Calculated properties

We ran MS0 on Nb4Ir4Ga2BiSb (#82) (remark: doubtful: it includes the strain energy of another functional's geometry) and found that its energy of mixing from Nb2Ir2GaBi and Nb2Ir2GaSb in the I-42d structure is 1.422 meV/atom.